First-principles data

Task: estimate the HSE06 with spin-orbit coupling where it matters, over all directions result for CuNbO3 in Cmcm.
Answer: mean electron mass 0.53 electron masses

Q: What does r2SCAN give for a (2 1 1)-oriented surface of antifluorite potassium oxide in Fm-3m?
A: The surface energy is 0.41 J/m².

Q: What does r2SCAN give for the (11-23) surface of Ti6CN in P-31c?
A: The surface energy is 2.34 J/m².

Q: What does r2SCAN give for alpha-Sr2VO4?
A: The shear modulus is 78 GPa and the Young's modulus is 200 GPa.

Task: estimate the r2SCAN result for DyZrSb in I4/mmm (remark: 4f moments left out; the magnetic order is undecided).
Answer: net moment 0.00 μB per atom

Q: What does r2SCAN give for beta-Au2Al?
A: The bulk modulus is 143 GPa.

Q: What does the study of adsorption in HSE06 (starting from r²SCAN's structures) give for a (0 0 1)-oriented surface of W3Be2B2 in Immm (remark: on one of two sides that nearly tie)?
A: The adsorption energy of H by HSE06 is -0.582 eV.

Q: What does r2SCAN give for Hf6Co7Al16 in Fm-3m?
A: The largest atomic moment is 0.75 μB, the magnetisation is 0.18 T and the size of the spin polarisation at Fermi level is 40 %.